Computed values

Calculations on Ag2SiTe3 (space group Cc, monoclinic) with GGA-PBEsol (remark: doubtful: the gap is so narrow that the bands may be inverted) yield a hole mass (harmonic mean over directions) of 0.238 m_e.

With GGA-PBE, we obtain for Ti2PbBaO6 (space group Pmm2, orthorhombic) (+1.5% isotropic strain within the (100) plane) (remark: doubtful) a hole mass (harmonic mean over directions) of 1.467 m_e.

Calculations on trigonal kalsilite (AlKSiO4) (ε_biax = -3% in the (0001) plane, all other strains zero) with AM05 yield a hole mass (harmonic mean over directions) of 1.886 m_e, an energy relative to the unstrained cell of 11.06 meV/atom and a mean in-plane stress, positive in tension of -4.401 GPa.

Calculations on BeS2 (space group Cccm, orthorhombic) (+1.5% isotropic strain within the (001) plane) with PBE+D3 yield a hole mass (harmonic mean over directions) of 0.258 m_e.

With rev-vdW-DF2, we obtain for CdSn3O4 (space group C2/m, monoclinic) a hole mass (harmonic mean over directions) of 1.057 m_e.

Calculations on bismuth niobate (space group Cmmm, orthorhombic) with GGA-PBEsol yield a hole mass (harmonic mean over directions) of 0.355 m_e, a shear modulus (Hill average) of 61.13 GPa, a Young's modulus (Hill average) of 163.1 GPa, a Poisson's ratio (Hill average) of 0.334 and a longitudinal speed of sound in a polycrystal of 5.830 km/s.

With vdW-DF2, we obtain for ZrPtS4 (space group P2/m) (+1.5% biaxial strain in the (100) plane) a hole mass (harmonic mean over directions) of 0.705 m_e.

Calculations on PZT 50/50 (space group P4mm, tetragonal) (-3% [110] uniaxial strain) with GGA-PBE yield a hole mass (harmonic mean over directions) of 0.604 m_e, an energy relative to the unstrained cell of 3.426 meV/atom and a uniaxial stress, positive in tension of -2.920 GPa.

With GGA-PBE, we obtain for YSc2In2N5 (space group R-3m) (-0.8% biaxial strain in the (0001) plane) a hole mass (harmonic mean over directions) of 0.420 m_e.

With GGA-PBEsol, we obtain for a sheet of Sb2Se3 (+1% uniaxial strain along a shortest lattice vector) a hole mass (harmonic mean over directions) of 0.841 m_e, an energy relative to the unstrained cell of 0.535 meV/atom and a uniaxial stress, positive in tension of 0.455 N/m.

Calculations on Ge2ZrTiO6 (space group R3m, rhombohedral) with LAK yield a hole mass (harmonic mean over directions) of 1.420 m_e.

Calculations on InBa2SbO6 (space group P4/mmm, tetragonal) with r²SCAN (remark: doubtful) yield a hole mass (harmonic mean over directions) of 0.632 m_e.

With vdW-DF-C09, we obtain for Ta2O5 (space group Pmm2) (-0.5% uniaxial strain along [001]) a hole mass (harmonic mean over directions) of 1.745 m_e.

Calculations on W2CdMgO8 (space group P2, monoclinic) with GGA-PBE (remark: doubtful) yield a hole mass (harmonic mean over directions) of 2.393 m_e.

Calculations on SiGe5N8 (space group Pm, monoclinic) (ε_biax = +1.6% in the (001) plane, all other strains zero) with r²SCAN (remark: doubtful) yield a hole mass (harmonic mean over directions) of 1.671 m_e.

Calculations on a 2D slab of GeBiInTe4 (biaxial strain ε_∥ = -1%) with LDA (remark: doubtful) yield a hole mass (harmonic mean over directions) of 0.280 m_e.